Benchmark for brucite-type Ni(OH)2

### Formation energy
| source | value | notes |
|---|---|---|
| r2SCAN | -1.097 eV/atom | calculated |
| r2SCAN+rVV10 | -1.129 eV/atom | calculated |
| r2SCAN+U+rVV10 | -1.158 eV/atom | calculated |
| rev-vdW-DF2 | -0.901 eV/atom | calculated |
| PBE | -0.83 eV/atom | calculated |
| vdW-DF-C09 | -0.967 eV/atom | calculated |
| HSE06 | -1.237 eV/atom | calculated |
| expt. | -529.7 kJ/mol, or -1.098 eV/atom | formation enthalpy, 298 K |

### Lattice constant a
| source | value | notes |
|---|---|---|
| r2SCAN+rVV10 | 3.113 Å | calculated |
| rVV10 | 3.178 Å | calculated |
| rev-vdW-DF2 | 3.143 Å | calculated |
| expt. | 3.131 Å | theophrastite |
| expt. | 3.123 Å | CdI2 type |
| expt. | 3.12 Å | β |

### Curie-Weiss temperature
| source | value | notes |
|---|---|---|
| r2SCAN+U+rVV10 | 16 K | calculated |
| r2SCAN+U+rVV10 fit to orders | 16 K | calculated |
| expt. | 36 K | Curie-Weiss fit 90-300 K |